crystal; space group; system; method; remark; result
rhombohedral WTi₄C₅; R3̄m; -; r²SCAN+rVV10; -; DOS within ~0.2 eV of E_F 0.213 states/eV per atom
monoclinic Fe₅Ni₃; C2; ε_[010] = -4.5%, uniaxial; DFT-PBEsol; -; "DOS within ~0.2 eV of E_F 0.954 states/eV per atom; degree of spin polarisation around E_F -35.52 %; highest spin moment of any atom 2.528 μ_B; strain energy 11.24 meV per atom; uniaxial tensile stress (negative in compression) -6.632 GPa"
orthorhombic W₂Mo; Fmmm; ε_[010] = -0.75%, uniaxial; DFT-PBEsol; -; "DOS within ~0.2 eV of E_F 0.492 states/eV per atom; avg. Fermi velocity v_F 7.881 10⁵ m/s; strain energy 1.146 meV per atom; uniaxial tensile stress (negative in compression) -2.893 GPa"
tetragonal CoRuAl₂; P4/mmm; ε_[001] = -1.5%, uniaxial; DFT-PBE; -; "DOS within ~0.2 eV of E_F 0.601 states/eV per atom; avg. Fermi velocity v_F 3.674 10⁵ m/s; strain energy 2.281 meV per atom; uniaxial tensile stress (negative in compression) -3.826 GPa"
tetragonal LaScIn₆; P4/mmm; +2.4% (001) biaxial strain; DFT-PBE; doubtful; DOS within ~0.2 eV of E_F 0.504 states/eV per atom
cubic Y₃TlP₄; Pm3̄m; -; MS2; -; DOS within ~0.2 eV of E_F 0.190 states/eV per atom
L10 PtZn; -; -3.6% (001) biaxial strain; DFT-PBE; -; "DOS within ~0.2 eV of E_F 0.258 states/eV per atom; avg. Fermi velocity v_F 10.95 10⁵ m/s; mean biaxial stress (tension positive) -8.397 GPa"
cubic perovskite SrTaO3; Pm-3m; -; DFT-PBE; -; DOS within ~0.2 eV of E_F 0.231 states/eV per atom
LaMn2Ni3; P6/mmm; -; DFT-PBEsol; -; "DOS within ~0.2 eV of E_F 0.811 states/eV per atom; degree of spin polarisation around E_F -13.95 %; highest spin moment of any atom 3.069 μ_B"
eta2-AlCu; -; +0.8% (100) biaxial strain; DFT-PBE; -; "DOS within ~0.2 eV of E_F 0.218 states/eV per atom; strain energy 1.424 meV per atom; mean biaxial stress (tension positive) 1.757 GPa"
monoclinic MoFeAl₆; C2/m; -1.2% (100) biaxial strain; DFT-PBEsol; -; "DOS within ~0.2 eV of E_F 0.544 states/eV per atom; strain energy 3.965 meV per atom; mean biaxial stress (tension positive) -3.731 GPa"
1T-TiSSe; P3m1; -; WC; -; "DOS within ~0.2 eV of E_F 0.236 states/eV per atom; avg. Fermi velocity v_F 3.550 10⁵ m/s"